An Y_Hf-V_O pair in m-HfO2 (lowest-energy configuration for each charge state) was studied in HSE (remark: the supercell may bias an open shell's anisotropy; not checked against measurements), where its minimum principal component of the elastic dipole tensor for q = 0 (positive = expansive) equals 3.7 eV, its second-largest principal component of the elastic dipole tensor for charge state 0 (positive if the defect expands the lattice) equals 4.5 eV and its maximum eigenvalue of the elastic dipole tensor Pij for q = 0 (positive = expansive) equals 8.1 eV.